DFT results

According to r2SCAN, Mg2Zn3Se4Te (Imm2) (at 6 GPa) has a lowest zone-centre optic mode frequency (negative when imaginary) of 36.69 cm⁻¹, a direction-averaged optical dielectric constant of 5.676 and a n_∞ (orientational average) of 2.382.

At the vdW-DF3-opt2 level, trigonal HgAlSI (P3m1) shows a ΔH_f of -0.75 eV per atom.